Computed values

Formula, Space group, Case, Method, Remark, Result
gaseous ZrFCl2, -, name: dichlorofluorozirconium, PBE0-D3(BJ)//ωB97X-D3(BJ), not checked against measurements; a ground state's spin is unsure, EA_adiab 1.12 eV; anion VDE 1.22 eV
non-crystalline InGaZnO4, -, "O atom (bonded to 2 In and 1 Ga; 3.60 Å from the defect) at interstitial H (charge -1; as H on metal; nearest metals Zn at 1.7 Å, In at 2.1 Å, Zn at 2.9 Å, Ga at 3.0 Å and In at 3.2 Å)", HSE06 on r²SCAN geometries, such values missed their lab check; a learned potential made the glass; usually not the lowest form at this charge; includes a lasting rearrangement of the glass, ¹⁷O quadrupolar coupling constant C_Q 4.78 MHz
monoclinic ZrO2, -, "Te at the O position, O site surrounded by 3 Zr atoms averaging 2.09 Å away, m_tot(q = +8) = 0 μB, m_tot(q = +7) = 1 μB", r²SCAN + one-dimensional multiphonon theory with HSE06 coupling, "it has rearranged away from the named sites; one charge is never the lowest (negative U); an unsure charge correction; one vibration describes it poorly; other routes probably dominate; such values missed their lab check badly, and real capture can be far faster", "electron trapping cross-section at 300 K, direct multiphonon mechanism, trap charge +8 before capture 3.5e-18 cm²"
surface Lu vacancy on L1_2-Al3Lu(100) with Al/Lu termination, -, "unreconstructed surface, lowest-energy termination", PBEsol, not checked against measurements, effective formation energy at 300 °C relative to the stoichiometric bulk crystal 0.59 eV
the gas-phase oxidative addition Ru(acac)2(CO) + HCl → RuH(acac)2Cl(CO), -, acac: acetylacetonate, transition-state theory with Eckart tunneling on ωB97M-V//ωB97X-D3(BJ), this method missed its lab check on rates; may be far slower at low pressure, decadic logarithm of the reaction rate constant in cm³ per molecule per second at 100 °C in the high-pressure limit -21.6; decadic logarithm of the reaction rate constant in cm³ per molecule per second at 200 °C in the high-pressure limit -19.9; decadic logarithm of the reaction rate constant in cm³ per molecule per second at 300 °C in the high-pressure limit -18.7; decadic logarithm of the reaction rate constant in cm³ per molecule per second at 400 °C in the high-pressure limit -17.9
gas-phase dissociation MeCp → C5H4 (SMILES [C]1C=CC=C1) + CH3, -, parent molecule: methylcyclopentadienyl radical, PBE0-D3(BJ)//ωB97X-D3(BJ), not checked against measurements, dissociation energy at 0 K 4.46 eV
amorphous WO3 with 4.1 × 10¹⁴ OH/cm² (model of W native oxide), -, "reaction OH* + BuSH → SBu* + H2O (BuSH = butanethiol), supercell area 1.46 nm², p_gas = 10 Pa", transition-state theory on HSE06-D3(BJ)//r²SCAN+rVV10, "r2SCAN+rVV10 missed its lab check on sticking probabilities; an upper limit; from a constrained structure, not a true saddle; one patch of a glass that a learned potential made; with estimated vibrations", "log10 of the net rate per site in s⁻¹ at 150 °C, for this reaction in the absence of competing ones -7.9; log10 of the net rate per site in s⁻¹ at 250 °C, for this reaction in the absence of competing ones -6.4; log10 of the net rate per site in s⁻¹ at 350 °C, for this reaction in the absence of competing ones -5.4; log10 of the net rate per site in s⁻¹ at 450 °C, for this reaction in the absence of competing ones -4.6"
gaseous Te(SH)2⁺, -, "doublet, cation of: bis(sulfanyl)tellurium", ωB97X-D3(BJ), -, central atom–ligand distance d(Te–S) 2.316 Å; S–Te–S valence angle 93 °
amorphous In-Zn oxide (In:Zn = 5:1), -, "O atom (bonded to 2 In and 2 Zn; 3.03 Å from the defect) at an O vacancy (charge +2; the missing O was bonded to 4 In; nearest metals In at 2.3 Å, In at 2.5 Å, In at 2.6 Å, In at 2.7 Å and Zn at 3.2 Å)", r2SCAN, "not checked against measurements; a learned potential made the glass; without the cell's charged background, about 0.2 eV higher per unit of positive charge; with the core hole its sign may differ", "O 1s binding energy shift in the initial-state approximation, relative to the O mean in the pristine film 0.43 eV; ΔEB(O 1s, initial state) with respect to the same site in the defect-free cell 0.10 eV"
bare TiN(100), -, "inhibitor layer of CF3COOH (bound by CF3COOH → C2O2F3* + ½ H2), 1.78 nm² cell", optB88-vdW//r²SCAN+rVV10, r2SCAN+rVV10 missed its lab check on layers' densities and losses, reaction energy per added molecule from 3.9 to 4.5 per nm² -2.54 eV; reaction energy per added molecule from 4.5 to 5 per nm² -2.50 eV; reaction energy per added molecule from 5 to 5.6 per nm² -1.85 eV; reaction energy per added molecule from 5.6 to 6.2 per nm² 1.63 eV
monoclinic HfO2, P21/c, "interstitial Ta, charge -2, spin 1/2, about C1 symmetry, nucleus: O with 4 Hf at 2.15 to 2.27 Å and 1 Ta at 2.22 Å, 2.22 Å from the atom with the most spin", HSE06, this charge is never the stable one, ¹⁷O A-tensor eigenvalue of smallest magnitude -3.49 MHz; intermediate-magnitude principal value of the ¹⁷O hyperfine tensor -4.55 MHz; ¹⁷O principal hyperfine coupling constant (largest in magnitude) -10.6 MHz; core-polarisation term of the isotropic ¹⁷O HFCC 0.82 MHz
"Si-doped t-HfO2 (P42/nmc, 6.25% Si on cation sites)", -, "in-plane lattice fixed to the polar phase's (001) plane at -2% biaxial strain, most stable orientation of this phase, one Hf30Si2O64 special quasirandom structure", HSE06 on r²SCAN+rVV10 geometries, "the same calculation in r2SCAN+rVV10 missed its lab check; the tetragonal cell is distorted, and is tetragonal only on average", film energy relative to the polar orthorhombic phase (Pca2_1) film -42.0 meV per formula unit